{"formula": "interface model 3 of SiO2 on Si(001)", "case": "Si dangling bond (backed by three Si, a centre of the Pb family) near the interface, 0.9 Å into the Si from interface 1, total charge 0, reaction: Si-H + NH3 → Si-NH2 + H2", "xc": "DFT-HSE06", "remark": "one path at one site in one model; not checked against measurements", "energy of the initial state relative to the neutral passivated site alone and NH3 in the gas [eV]": 0.20, "energy of the transition state relative to the neutral passivated site alone and NH3 in the gas [eV]": 1.50, "energy of the final state relative to the neutral passivated site alone and NH3 in the gas [eV]": 0.44}